First-principles data

Crystal	Symmetry	Case	Functional	Remark	Result	observed
ZrWSn$_{2}$Se$_{4}$S$_{4}$	C2/m, monoclinic	1 + 1 superlattice	PET-OMat-S (machine-learned potential)	-	elastic Debye temperature θ$_{D}$ 209.6 K	-
ZrTiSe4	P-3m1	-	r2SCAN+rVV10	-	mean density of states in a window of roughly ±0.4 eV centred on E$_{F}$ 0.191 states/eV per atom	-
FeB-type TiSi	Pnma, orthorhombic	-	DFT-PBEsol	-	formation energy from the elements -0.85 eV/atom	formation enthalpy -39.2 kcal/mol (298 K)
In$_{4}$AsPSb$_{2}$	Pm, monoclinic	1 + 1 superlattice	revTPSS	doubtful: it includes the strain energy of another functional's geometry	formation energy from the elements -0.06 eV/atom	-
WCrN$_{2}$	P6$_{3}$/mmc, hexagonal	-	DFT-PBEsol	-	formation energy from the elements -0.59 eV/atom	-
CdF2	-	sheet, two layers, parallel, F over a deeper F	DFT (LDA)	-	bilayer binding energy 0.300 J/m^2	-
WSeTe	-	sheet, two layers, parallel, Se over W	DFT (LDA)	-	computed lowest direct bandgap 1.086 eV	-
VPO$_{3}$	-	sheet, two layers, turned 180°, O over O	PBE+D3(BJ)	doubtful: the cells may be in different spin or electronic states, so their differences needn't come from the stated change	E$_{vac}$ − E$_{VBM}$ 4.42 eV	-
Ta$_{2}$CN	P-6m2, hexagonal	3 + 3 superlattice	DFT-PBE	-	volume per atom 11.3 Å³/atom	-
SrPtAs	P6$_{3}$/mmc, hexagonal	-	DFT-r2SCAN	-	mean density of states in a window of roughly ±0.4 eV centred on E$_{F}$ 0.499 states/eV per atom	-
MoTe$_{2}$	-	sheet, two layers, turned 180°, Te over Mo	optB88-vdW	-	E$_{vac}$ − E$_{CBM}$ 4.10 eV	-
Pt$_{3}$Se$_{4}$Te$_{2}$	-	sheet, two layers, turned 180°, Se over Te	PBE+D3(BJ)	-	bilayer binding energy 0.672 J/m^2	-
Hg4Se2TeS	P3m1	1 + 1 superlattice	DFT-PBE	-	calculated density 7.417 g/cm3; mean distance to the closest neighbouring atom 2.694 Å; cell parameter a 4.454 Å; length of lattice vector c 14.59 Å; mean separation ⟨d⟩ between tellurium and its 4 closest neighbors 2.833 Å; mean separation ⟨d⟩ between sulfur and its 4 closest neighbors 2.657 Å	-
CuAu-ordered Ga$_{2}$AsSb	-	-	PBE+D3(BJ)	-	formation energy from the elements -0.19 eV/atom	-
La$_{2}$SbF$_{2}$Br	P4mm, tetragonal	-	DFT-PBE	-	bulk modulus B 56 GPa	-
LiAlPBr	P6$_{3}$mc, hexagonal	-	DFT-PBEsol	-	calculated density 2.492 g/cm3; mean distance to the closest neighbouring atom 2.371 Å; cell parameter a 4.189 Å; length of lattice vector c 12.70 Å; mean separation ⟨d⟩ between bromine and its 4 closest neighbors 2.792 Å	-
RbCuS2	Cmcm	-	r2SCAN+D3(BJ)	doubtful	m$_{h}$* (harmonic average over directions) 1.482 m_e	-
SnPb	P4/mmm, tetragonal	1 + 1 superlattice	DFT-PBEsol	-	volume per atom 28.3 Å³/atom	-
MoS$_{2}$	-	sheet, two layers, turned 180°, S over S	DFT-r2SCAN	-	E$_{vac}$ − E$_{VBM}$ 5.85 eV	-
ZrTi$_{2}$PdSi$_{4}$	Pm, monoclinic	-	DFT (LDA)	doubtful: it includes the strain energy of another functional's geometry	formation energy from the elements -0.67 eV/atom	-
B$_{2}$TaNbO$_{8}$	I-4m2, tetragonal	1 + 1 superlattice	GW (G₀W₀@PBEsol)	-	computed band gap 4.58 eV	-
WSiC$_{2}$	P6$_{3}$mc, hexagonal	-	MACE-MPA-0 (machine-learned potential)	-	formation energy from the elements 0.16 eV/atom	-
IrPd	Pmmm, orthorhombic	3 + 3 superlattice	DFT-PBEsol	-	longitudinal acoustic velocity (polycrystalline average) 5.141 km/s; transverse sound velocity v$_{t}$ of the polycrystalline aggregate 2.749 km/s; elastic Debye temperature θ$_{D}$ 377.0 K	-
ZrSnSSe$_{3}$	P3m1, trigonal	2 + 2 superlattice	SevenNet-l3i5+D3(BJ) (machine-learned potential)	-	volume per atom 24.6 Å³/atom	-